Simulation summary

gas-phase dissociation TaMe2⁻ → TaMe⁻ + CH3
functional: ωB97M-V//ωB97X-D3(BJ)
remark: not checked against measurements; a ground state's spin is unsure
dissociation energy D_0: 3.01 eV